Simulation summary

We ran revPBE on a nanosheet of NbMoS$_{4}$ (with -1% equibiaxial strain applied in the sheet plane) and found that its work function is 5.89 eV.

When a (0001)-oriented surface of CrSi2-type TaGe$_{2}$ (17.9 Å thick layer) is calculated with DFT-r2SCAN, the work function is 4.45 eV.

We ran DFT (LDA) on a (11-20) film of WN (about 7 Å thick) and found that its work function is 4.83 eV.

We ran revPBE on the (100) surface of HfTiSi2 (Pmn21) (5.6 Å film) and found that its work function is 3.60 eV.

When a (111)-oriented surface of Cu3Au-type PtNi$_{3}$ (8.4 Å thick layer) is calculated with DFT-PBE, the work function is 5.19 eV.

We ran PBE+D3(BJ) on a nanosheet of LuLaTe$_{6}$ (Amm2, orthorhombic) (2-layer) (remark: doubtful) and found that its work function is 4.79 eV.

We ran DFT-PBEsol on a (110)-oriented surface of RuNiSi$_{2}$ (P4/mmm, tetragonal) (4.1 Å thick layer) and found that its work function is 5.04 eV.

When the (11-20) surface of GeSiC2 (R3m) (7.9 Å film) is calculated with SCAN, the work function is 4.81 eV.